DFT results

- Ca3IrSn3 in P-1, neutral Ca interstitial, 28-atom cell, from the pure elements: hybrid DFT (HSE06) (remark: doubtful: it includes the strain energy of another functional's geometry) E_form 1.32 eV